First-principles data

* Pd3Pt3GeSi2 in Amm2, orthorhombic, cadmium substituting for palladium (CdPd) (11-fold site), dopant: Cd, 11.1%: PBEsol electronic DOS in a window of about ±0.4 eV centered on the Fermi energy 0.152 states/eV per atom
* (110) chromium(III) tantalate surface in I4_1md, tetragonal, 9.3 Å slab: PBEsol surface energy 1.3 J m-2
* (10-10) CsNiCl3-type cesium cadmium tribromide surface, 6.6 Å slab: PBEsol VBM depth below vacuum 5.7 eV
* (0001) Zr3C2 surface in R-3c, rhombohedral, 5.4 Å slab: r2SCAN work function φ 4.2 eV
* aluminium orthophosphate in I-4, tetragonal, neutral aluminum-on-phosphorus antisite defect (AlP), 48-atom supercell at -1.5% (001) epitaxial strain: r2SCAN total spin magnetic moment of the cell 2 μB, largest atomic spin magnetic moment 0.393 μB
* (100) CrB-type calcium monosilicide surface in Cmcm, orthorhombic, 6.7 Å slab: r2SCAN work function φ 3.6 eV
* Ga2SeS in P-6m2, hexagonal, mercury substituting for gallium (HgGa) (next to 1 Ga and 3 Se), 1 out of 16: r2SCAN+D3(BJ) (remark: doubtful: it includes the strain energy of another functional's geometry) substitution energy E_sub 2.0 eV
* NiPtHf2Ge2 in R3m, rhombohedral: PBEsol elastic stiffness coefficient c13 100.7 GPa, elastic stiffness coefficient c33 273.6 GPa, elastic stiffness coefficient c44 71.53 GPa, ν_VRH 0.297, polycrystalline longitudinal elastic wave velocity vl 4.644 km/s, vt (polycrystal) 2.495 km/s
* Hf3ZrN4 in P4/mmm, C substituting for N (next to 2 Hf and 4 Zr), 1 in 16: r2SCAN electronic DOS in a window of about ±0.4 eV centered on the Fermi energy 0.290 states/eV per atom
* (110) CuNi surface in Pm-3m, cubic, 5.9 Å slab: PBEsol work function φ 5.1 eV
* Ta2PdSe5, atomically thin sheet: r2SCAN work function φ 5.2 eV
* Sn4S7Se in P3m1, P substituting for S (site 3 of 7), 1 in 21: r2SCAN+D3(BJ) cell length a 3.698 Å, unit-cell edge length c 23.59 Å, average bond length at the dopant site (3 nearest neighbors) 2.574 Å, atomic volume change ΔΩ/Ω0 -0.372 %
* BiSb3Se3Te3 in P1, triclinic, neutral vacant antimony site (VSb) (next to 4 Se and 2 Te), supercell of 30 atoms: r2SCAN+D3(BJ) average displacement of first-nearest-neighbor atoms away from the defect site 0.099 Å, greatest distance moved by any host atom 0.558 Å
* Mo3SSe4Te in Cm, monoclinic, atomically thin sheet, N = 2 layers: r2SCAN+rVV10 (remark: doubtful) VBM depth below vacuum 5.6 eV
* (001) FeSi-type SnRh surface, 10.2 Å slab: LDA mean nearest-neighbour distance 2.621 Å, film thickness measured between the outermost atomic centers 8.573 Å, separation of the closest pair of atoms 2.580 Å
* alpha-quartz BeF2 in P3121, O substituting for F, 1 in 18: HSE06@PBE calculated largest energy gap near the Fermi level 5.101 eV, calculated ε(lowest unoccupied) − ε(highest occupied) 4.000 eV, total spin magnetic moment of the cell 1 μB, largest atomic spin magnetic moment 0.515 μB
* LuGaAl6O12 in R3: PBE density 5.245 g/cc, mean nearest-neighbour distance 1.902 Å, cell length a 4.949 Å, unit-cell edge length c 26.80 Å, avg. distance from Ga to its 6 NNs 2.018 Å, avg. distance from Lu to its 6 NNs 2.180 Å
* GaAlSeS, atomically thin sheet: PBEsol (remark: doubtful) electron affinity χ 4.0 eV
* BaSrCa8 in P4/m: r2SCAN electronic DOS in a window of about ±0.4 eV centered on the Fermi energy 1.134 states/eV per atom
* (001) zirconium titanate surface in P2/c, monoclinic, 5.1 Å slab: PBEsol mean nearest-neighbour distance 1.934 Å, film thickness measured between the outermost atomic centers 3.499 Å, separation of the closest pair of atoms 1.888 Å
* BiRh4ZrLi2 in R-3m, rhombohedral: LDA electronic DOS in a window of about ±0.4 eV centered on the Fermi energy 0.338 states/eV per atom
* HfZrN2 in P4/mmm, Ta substituting for Hf, 1 in 8: SevenNet-l3i5 (machine-learned potential) substitution energy E_sub 1.6 eV
* (100) Ni2CaSi2 surface in I4/mmm, tetragonal, 4.0 Å slab: PET-OMat-S (machine-learned potential) surface energy 1.3 J m-2
* NiPbI4 in C2/m, monoclinic: rev-vdW-DF2 average volume per atom 35 Å³/atom
* (10-10) In6P3SbAs2 surface in P31m, trigonal, 19.2 Å slab: PBE+D3(BJ) calculated minimum direct energy gap 0.671 eV
* Bi2As2Se3Te3 in Pm: PBE+D3(BJ) density 7.102 g/cc, mean nearest-neighbour distance 2.807 Å, cell length a 7.157 Å, b lattice parameter 4.089 Å, unit-cell edge length c 9.798 Å, conventional unit-cell parameter β 104.5 degrees
* CdZnO2 in P4/mmm, tetragonal: LDA vt (polycrystal) 2.958 km/s, Debye temperature ΘD from the average sound velocity 442.2 K
* dibismuth triselenide, atomically thin sheet: HSEsol electron affinity χ 5.2 eV
* (001) alpha-zirconium monosilicide surface in Pnma, orthorhombic, 10.6 Å slab: PBEsol mean nearest-neighbour distance 2.562 Å, film thickness measured between the outermost atomic centers 9.463 Å, separation of the closest pair of atoms 2.412 Å
* Ti2Mo2CN3 in Imm2, (100) surface, 5.7 Å film: LDA work function φ 4.2 eV
* Hf3SnSe2S6, neutral Se vacancy in a sheet, 36-atom cell: r2SCAN electron affinity χ 5.4 eV
* (100) ZrCo2Si2 surface in I4/mmm, tetragonal, 5.6 Å slab: vdW-DF2 (remark: doubtful: it includes the strain energy of another functional's geometry) surface energy 2.1 J m-2